SevenNet-l3i5 (machine-learned potential) gives Ca2IrO4 in I4/mmm a lowest zone-center optical phonon frequency (negative if imaginary) of -135.3 1/cm. DFT-PBEsol gives NiSi2 in Fm-3m a lowest zone-center optical phonon frequency (negative if imaginary) of 310.0 1/cm. PET-OMat-S (machine-learned potential) gives GdCo₂Ge₂ in I4/mmm (lattice parameters set to NpCo₂Ge₂ values) a lowest zone-center optical phonon frequency (negative if imaginary) of 118.0 1/cm. MACE-MPA-0 (machine-learned potential) gives MgTi₂Ga in I4̄m2 a lowest zone-center optical phonon frequency (negative if imaginary) of 97.07 1/cm. PET-OMat-S (machine-learned potential) gives NbW₄Co₅ in P4/mmm a lowest zone-center optical phonon frequency (negative if imaginary) of 47.23 1/cm. DFT (LDA) gives FeIrNi₆ in P4/mmm a lowest zone-center optical phonon frequency (negative if imaginary) of 129.3 1/cm. SevenNet-0 (machine-learned potential) gives KSbF₄ in C2 a lowest zone-center optical phonon frequency (negative if imaginary) of 36.81 1/cm. DFT-PBEsol gives CsAgPtF₆ in P312 a lowest zone-center optical phonon frequency (negative if imaginary) of 31.46 1/cm, an orientationally averaged electronic relative permittivity εr,∞ of 2.486, a directionally averaged long-wavelength refractive index of 1.577 and a ne − no of -0.152. PET-MAD-S 1.6 (machine-learned potential) gives HfMoCN in R3m a lowest zone-center optical phonon frequency (negative if imaginary) of 126.5 1/cm. DFT (r2SCAN) predicts that M-carbon (C) in C2/m has a lowest zone-center optical phonon frequency (negative if imaginary) of 485.0 1/cm. EAM (force field) predicts that Ta5W4Al in P4/mmm has a lowest zone-center optical phonon frequency (negative if imaginary) of 45.28 1/cm. PET-OMAD-S (machine-learned potential) predicts that CuSbN₂ in I4̄2d has a lowest zone-center optical phonon frequency (negative if imaginary) of 65.37 1/cm. MACE-MPA-0 (machine-learned potential) predicts that V₇Cr in I4/mmm has a lowest zone-center optical phonon frequency (negative if imaginary) of 156.4 1/cm. MACE-MPA-0 (machine-learned potential) gives Ni₃Co₄Pt₃ in P3m1 a lowest zone-center optical phonon frequency (negative if imaginary) of 35.01 1/cm. SevenNet-0 (machine-learned potential) gives Hf₄FeGa in P4/mcc a lowest zone-center optical phonon frequency (negative if imaginary) of 65.33 1/cm. EAM (force field) predicts that MoAgPt in Cmmm (remark: doubtful: it relaxed to a cell whose proportions differ from the given one's by over 8%) has a lowest zone-center optical phonon frequency (negative if imaginary) of 74.94 1/cm. PET-OMat-S (machine-learned potential) predicts that Hf₂Ir₂Co₂ZnIn in P4̄m2 has a lowest zone-center optical phonon frequency (negative if imaginary) of 83.29 1/cm. rVV10 predicts that monochlorogermane in Cmc2₁ has a lowest zone-center optical phonon frequency (negative if imaginary) of 52.41 1/cm. SevenNet-0 (machine-learned potential) predicts that Zr₆O₂N in P3̄1m has a lowest zone-center optical phonon frequency (negative if imaginary) of 112.6 1/cm. MACE-MPA-0 (machine-learned potential) predicts that W₃Ir in Pm3̄n has a lowest zone-center optical phonon frequency (negative if imaginary) of -39.64 1/cm. PET-OMAD-S (machine-learned potential) predicts that AgGaClBr₃ in P1 has a lowest zone-center optical phonon frequency (negative if imaginary) of 27.51 1/cm. PET-MAD-S 1.6 (machine-learned potential) gives TaW₄MoC₆ in P3m1 a lowest zone-center optical phonon frequency (negative if imaginary) of 28.59 1/cm. MACE-MPA-0 (machine-learned potential) predicts that CaCoNiGe₂ in P4₂/mmc has a lowest zone-center optical phonon frequency (negative if imaginary) of 68.25 1/cm. PET-MAD-S 1.6 (machine-learned potential) predicts that Ta₆CuP₂ in P6̄2m has a lowest zone-center optical phonon frequency (negative if imaginary) of -37.41 1/cm. DFT-PBEsol gives BaCaPt in P4/nmm a lowest zone-center optical phonon frequency (negative if imaginary) of 41.91 1/cm. DFT-PBEsol predicts that SrCu₂S₂ in I4/mmm has a lowest zone-center optical phonon frequency (negative if imaginary) of 82.04 1/cm. DFT-PBEsol predicts that Zr₃TiSb₄ in P3m1 has a lowest zone-center optical phonon frequency (negative if imaginary) of 86.17 1/cm. PET-OMAD-S (machine-learned potential) predicts that Ta₇Li₆ in R3̄m has a lowest zone-center optical phonon frequency (negative if imaginary) of 51.88 1/cm. MACE-MPA-0 (machine-learned potential) predicts that Ni₆CoSi₇ in P4/mmm has a lowest zone-center optical phonon frequency (negative if imaginary) of 37.18 1/cm. PET-OMat-S (machine-learned potential) gives Hf₄CoGa₃ in Pmm2 a lowest zone-center optical phonon frequency (negative if imaginary) of 59.88 1/cm. PET-OMAD-S (machine-learned potential) gives CsGaTe₂ in Ama2 a lowest zone-center optical phonon frequency (negative if imaginary) of 17.81 1/cm. MACE-MPA-0 (machine-learned potential) gives VWFe in P4/nmm a lowest zone-center optical phonon frequency (negative if imaginary) of 99.75 1/cm.